DFT results

compound; space group; case; method; result; experiment
Ag4Pd3; Immm; (110) face; r2SCAN; r2SCAN energy change on adsorption of O2 without dissociation -0.68 eV; -
hexagonal InN; -; -; HSEsol; formation energy -0.02 eV atom⁻¹; formation enthalpy -4.8 kcal/mol (298 K)